DFT results

When the etch step (*O)2SiF2 + HCl(g) + NH3(g) → (*O)SiClF2 + *OH + NH3(g) (HCl breaking the Si-O back bond, with NH3 as the proton's relay) on (0001) face of alpha-quartz SiO2 bearing 9.7 geminal silanols per square nanometer (in-plane cell area of 1.44 nm²) is calculated with HSE06-D3(BJ)//r²SCAN+rVV10 with a ωB97M-V cluster correction (remark: r2SCAN+rVV10 missed its lab check on barriers; a higher saddle may lie on the way; the saddle covers only a later part of the step; the saddle covers only part of the step), the reverse barrier height measured from the adsorbed product state is 0.20 eV.
We ran rev-vdW-DF2//r²SCAN+rVV10 on the reaction SiCl3* → SiCl2* + Cl* (decomposition of an adsorbed fragment; the group's Cl moves to a surface Si atom that is two bonds from its site, and its Si atom bonds to a surface Ge atom that is two bonds from its site) at the two atoms of one dimer (Si-SiCl3 and Si-Cl) on Si0.5Ge0.5(001)-(2×1) at the Si in-plane lattice parameter (ε = −2.0%), otherwise clean (surface supercell of 2.36 nm²) (remark: r2SCAN+rVV10 missed its lab check on barriers; a state with two lone dangling bonds may have a lower, spin-polarized form; one random arrangement of the alloy) and found that its ΔE‡_rev is 0.38 eV.